Simulation summary

| compound | symmetry | case | method | computed electronic band gap [eV] |
|---|---|---|---|---|
| Ti4NbW3Cu4 | P-1 | at 2.5 GPa | HSE | 0.00 |
| Pd3V | #221 | +1.5% [001] uniaxial strain | BEEF-vdW | 0.00 |